Simulation summary

crystal & symmetry & case & functional & remark & result \\
\hline
Si$_{2}$N$_{2}$O & Cmc2$_{1}$ & chromium dopant on a silicon site, M$_{tot}$ = 3 μ_B at q = -1, M$_{tot}$ = 4 μ_B at q = -2 & DD-r²SCAN + one-dimensional multiphonon theory with HSE06 coupling & depends on where the coupling is taken; such values missed their lab check badly, and real capture can be far faster & direct MPE electron capture cross section at 300 K (initial charge -1) 4.1e-21 cm² \\
GaAs & - & molybdenum dopant on a gallium site, M$_{tot}$ = 2 μ_B at q = +1, M$_{tot}$ = 1 μ_B at q = 0 & r²SCAN + one-dimensional multiphonon theory with HSE06 coupling & the spin is unsure; other routes probably dominate; such values missed their lab check badly, and real capture can be far faster & direct MPE electron capture cross section at 300 K (initial charge +1) 1.2e-22 cm² \\
AlN & - & magnesium dopant on an aluminum site adjacent to hydrogen at an interstitial site, M$_{tot}$ = 1 μ_B at q = +1, M$_{tot}$ = 0 μ_B at q = 0 & HISS + one-dimensional multiphonon theory with HSE06 coupling & near or past the s-wave limit, so it only shows fast capture; such values missed their lab check badly, and real capture can be far faster & direct non-radiative multiphonon capture cross-section for holes at 300 K, defect initially in charge state 0 4.6e-14 cm² \\
monoclinic ZrO$_{2}$ & - & selenium dopant on an oxygen site, 4-fold Zr-coordinated O site, mean distance 2.21 Å, total magnetic moment 0 μB for q = +4 and 1 μB for q = +3, metastable configuration for q = +3 & HISS + one-dimensional multiphonon theory with HSE06 coupling & it has rearranged away from the named sites; one charge is never the lowest (negative U); the carrier changes its orbital on the way; from an extrapolated curve; near or past the s-wave limit, so it only shows fast capture; such values missed their lab check badly, and real capture can be far faster & direct MPE electron capture cross section at 300 K (initial charge +4) 4.3e-14 cm² \\
cubic Sc$_{2}$O$_{3}$ & Ia$\bar{3}$ & scandium monovacancy, Sc sublattice position coordinated by 6 O atoms, mean separation 2.12 Å, total spin magnetization 0 μB (charge state +1), 1 μB (charge state 0) & r²SCAN + one-dimensional multiphonon theory with HSE06 coupling & the spin is unsure; may be a broken-symmetry spin state; from an extrapolated curve; such values missed their lab check badly, and real capture can be far faster & direct non-radiative multiphonon capture cross-section for holes at 300 K, defect initially in charge state 0 1.9e-15 cm² \\
diamond cubic Si & Fd-3m & Ge on Si's site next to Pt on Si's site, net spin 0 μB at charge +2 and 1 μB at charge +1 & DD-r²SCAN + one-dimensional multiphonon theory with HSE06 coupling & the pair isn't bound at some charges; the carrier changes its orbital on the way; such values missed their lab check badly, and real capture can be far faster & direct non-radiative multiphonon capture cross-section for holes at 300 K, defect initially in charge state +1 2.8e-16 cm² \\
4H-SiC & P63mc & O on C's site next to Sc on Si's site, on the hexagonal site of C and the quasi-cubic site of Si, net spin 0 μB at charge +1 and 1 μB at charge 0 & r²SCAN + one-dimensional multiphonon theory with HSE06 coupling & such values missed their lab check badly, and real capture can be far faster & direct non-radiative multiphonon capture cross-section for holes at 300 K, defect initially in charge state 0 1.2e-19 cm² \\
m-HfO$_{2}$ & - & silicon dopant on a hafnium site adjacent to a silicon dopant on a hafnium site, M$_{tot}$ = 0 μ_B at q = 0, M$_{tot}$ = 1 μ_B at q = -1 & r²SCAN + one-dimensional multiphonon theory with HSE06 coupling & one charge is never the lowest (negative U); one vibration describes it poorly; the host also self-traps holes; other routes probably dominate; such values missed their lab check badly, and real capture can be far faster & direct non-radiative multiphonon capture cross-section for holes at 300 K, defect initially in charge state -1 1.6e-24 cm² \\
HfZrO4 & Pc & vacancy of O next to a vacancy of Zr, on the O site with 1 Hf + 2 Zr neighbours at a mean 2.11 Å, net spin 1 μB at charge +1 and 0 μB at charge 0, in a metastable form at charge +1 & r²SCAN + one-dimensional multiphonon theory with HSE06 coupling & the host also self-traps holes; from an extrapolated curve; other routes probably dominate; such values missed their lab check badly, and real capture can be far faster & direct non-radiative multiphonon capture cross-section for holes at 300 K, defect initially in charge state 0 9.1e-20 cm² \\
beta-Si$_{3}$N$_{4}$ & P6$_{3}$/m & hafnium dopant on a silicon site adjacent to a nitrogen monovacancy, 3-fold Si-coordinated N site, mean distance 1.74 Å, total magnetic moment 0 μB for q = -1 and 1 μB for q = -2, metastable configuration for q = -1 & r²SCAN + one-dimensional multiphonon theory with HSE06 coupling & depends on where the coupling is taken; such values missed their lab check badly, and real capture can be far faster & direct MPE electron capture cross section at 300 K (initial charge -1) 3.8e-18 cm² \\
ZnO & - & iridium dopant on a zinc site, M$_{tot}$ = 2 μ_B at q = +1, M$_{tot}$ = 3 μ_B at q = 0 & HISS + one-dimensional multiphonon theory with HSE06 coupling & a lower electronic state was found; one vibration describes it poorly; other routes probably dominate; such values missed their lab check badly, and real capture can be far faster & direct MPE electron capture cross section at 300 K (initial charge +1) 2.8e-22 cm² \\
zinc-blende InP & F-43m & Ag on In's site, net spin 1 μB at charge -1 and 0 μB at charge -2 & HSE06 + one-dimensional multiphonon theory & other routes probably dominate; such values missed their lab check badly, and real capture can be far faster & direct MPE electron capture cross section at 300 K (initial charge -1) 5.6e-24 cm²; direct MPE electron capture cross section at 450 K (initial charge -1) 2.8e-22 cm²; C$_{n}$ (300 K, direct multiphonon capture, defect charge q = -1 before capture) 2.3e-16 cm³/s; apparent activation energy for thermally activated electron capture, from σ$_{n}$(T) near 300 K, capture at charge -1 0.26 eV \\
GaSb & - & antimony-on-gallium antisite, M$_{tot}$ = 0 μ_B at q = +2, M$_{tot}$ = 1 μ_B at q = +1 & DD-r²SCAN + one-dimensional multiphonon theory with HSE06 coupling & from an extrapolated curve; other routes probably dominate; such values missed their lab check badly, and real capture can be far faster & direct MPE electron capture cross section at 300 K (initial charge +2) 8.9e-19 cm² \\
beta-Ga$_{2}$O$_{3}$ & - & lithium dopant on a gallium site adjacent to an oxygen monovacancy, 4 O around the Ga site (mean 1.84 Å) and 3 Ga around the O site (mean 1.91 Å), M = 1 μ_B for charge +1, 0 μ_B for charge 0 & HISS + one-dimensional multiphonon theory with HSE06 coupling & other routes probably dominate; such values missed their lab check badly, and real capture can be far faster & direct MPE electron capture cross section at 300 K (initial charge +1) 5.5e-24 cm² \\
C & Fd$\bar{3}$m & nitrogen at an interstitial site, M$_{tot}$ = 1 μ_B at q = 0, M$_{tot}$ = 0 μ_B at q = -1 & r²SCAN + one-dimensional multiphonon theory with HSE06 coupling & other routes probably dominate; such values missed their lab check badly, and real capture can be far faster & direct MPE electron capture cross section at 300 K (initial charge 0) 6.7e-23 cm² \\
GaP & - & arsenic dopant on a gallium site, M$_{tot}$ = 1 μ_B at q = +1, M$_{tot}$ = 0 μ_B at q = 0 & HISS + one-dimensional multiphonon theory with HSE06 coupling & other routes probably dominate; such values missed their lab check badly, and real capture can be far faster & direct MPE electron capture cross section at 300 K (initial charge +1) 1.2e-23 cm² \\
InGaZnO$_{4}$ & P2/m & tin dopant on a gallium site adjacent to an indium monovacancy, ordered-cation cell, In site, coordination number 6 (O), d$_{avg}$ = 2.19 Å, M = 2 μB (q = 0), M = 1 μB (q = -1) & DD-r²SCAN + one-dimensional multiphonon theory with HSE06 coupling & one charge is never the lowest (negative U); the same atoms are lower as another defect; from an extrapolated curve; such values missed their lab check badly, and real capture can be far faster & direct MPE electron capture cross section at 300 K (initial charge 0) 9.7e-19 cm² \\
corundum (Al$_{2}$O$_{3}$) & - & nickel dopant on an aluminum site, M$_{tot}$ = 1 μ_B at q = 0, M$_{tot}$ = 2 μ_B at q = -1 & HISS + one-dimensional multiphonon theory with HSE06 coupling & from an extrapolated curve; other routes probably dominate; such values missed their lab check badly, and real capture can be far faster & direct non-radiative multiphonon capture cross-section for holes at 300 K, defect initially in charge state -1 4.6e-19 cm² \\
GaN & - & arsenic dopant on a nitrogen site adjacent to an arsenic dopant on a nitrogen site, M$_{tot}$ = 1 μ_B at q = +1, M$_{tot}$ = 0 μ_B at q = 0 & HISS + one-dimensional multiphonon theory with HSE06 coupling & such values missed their lab check badly, and real capture can be far faster & direct non-radiative multiphonon capture cross-section for holes at 300 K, defect initially in charge state 0 3.1e-18 cm² \\
cassiterite (SnO$_{2}$) & - & cadmium dopant on a tin site, M$_{tot}$ = 1 μ_B at q = -1, M$_{tot}$ = 0 μ_B at q = -2 & DD-r²SCAN + one-dimensional multiphonon theory with HSE06 coupling & such values missed their lab check badly, and real capture can be far faster & direct MPE electron capture cross section at 300 K (initial charge -1) 3.9e-24 cm² \\
h-BN & - & hydrogen at an interstitial site, M$_{tot}$ = 0 μ_B at q = +1, M$_{tot}$ = 1 μ_B at q = 0 & HSE06 + one-dimensional multiphonon theory & one charge is never the lowest (negative U); the carrier changes its orbital on the way; from an extrapolated curve; such values missed their lab check badly, and real capture can be far faster & direct MPE electron capture cross section at 300 K (initial charge +1) 1.2e-14 cm²; direct MPE electron capture cross section at 150 K (initial charge +1) 2.4e-14 cm²; direct MPE electron capture cross section at 450 K (initial charge +1) 8e-15 cm²; C$_{n}$ (300 K, direct multiphonon capture, defect charge q = +1 before capture) 1.3e-07 cm³/s; apparent activation energy for thermally activated electron capture, from σ$_{n}$(T) near 300 K, capture at charge +1 -0.03 eV \\
rhombohedral perovskite LaAlO$_{3}$ & - & copper dopant on an aluminum site, M$_{tot}$ = 2 μ_B at q = 0, M$_{tot}$ = 1 μ_B at q = -1 & r²SCAN + one-dimensional multiphonon theory with HSE06 coupling & other routes probably dominate; such values missed their lab check badly, and real capture can be far faster & direct non-radiative multiphonon capture cross-section for holes at 300 K, defect initially in charge state -1 3.1e-17 cm² \\
c-In$_{2}$O$_{3}$ & - & cobalt dopant on an indium site, 6-fold O-coordinated In site, mean distance 2.18 Å, total magnetic moment 1 μB for q = +1 and 2 μB for q = 0, metastable configuration for q = 0 & HISS + one-dimensional multiphonon theory with HSE06 coupling & a lower electronic state was found; the host also self-traps holes; such values missed their lab check badly, and real capture can be far faster & direct non-radiative multiphonon capture cross-section for holes at 300 K, defect initially in charge state 0 1.8e-15 cm² \\
cubic Y$_{2}$O$_{3}$ & - & iron dopant on an yttrium site, 6-fold O-coordinated Y site, mean distance 2.28 Å, total magnetic moment 4 μB for q = -1 and 3 μB for q = -2, metastable configuration for q = -1 & HSE06 + one-dimensional multiphonon theory & a real capture probably passes through an excited state; such values missed their lab check badly, and real capture can be far faster & direct MPE electron capture cross section at 300 K (initial charge -1) 1.8e-19 cm²; direct MPE electron capture cross section at 150 K (initial charge -1) 4e-21 cm²; direct MPE electron capture cross section at 450 K (initial charge -1) 9.5e-19 cm²; C$_{n}$ (300 K, direct multiphonon capture, defect charge q = -1 before capture) 2.9e-12 cm³/s; apparent activation energy for thermally activated electron capture, from σ$_{n}$(T) near 300 K, capture at charge -1 0.12 eV \\